{"formula": "amorphous InGaZnO4 (cooled at 270 K/ps)", "case": "O atom (bonded to 1 In and 3 Zn; 3.48 Å from the defect) at an O vacancy (charge 0; the missing O was bonded to 1 In and 2 Zn; nearest metals Zn at 1.4 Å, In at 1.7 Å, Zn at 1.8 Å, In at 3.2 Å and Zn at 3.5 Å)", "xc": "DFT-r2SCAN", "remark": "not checked against measurements; a learned potential made the glass; the structure isn't a minimum in HSE06; with the core hole its sign may differ", "initial-state O 1s binding energy relative to the average for oxygen in the defect-free film [eV]": 0.09, "O 1s binding energy shift in the initial-state approximation, relative to the same atom without the defect [eV]": -0.13}